{"compound": "(100) BaCdPF surface", "space_group": "P4/nmm", "system": "8.6 Å thin film", "method": "BLYP", "ionisation energy [eV]": 3.17}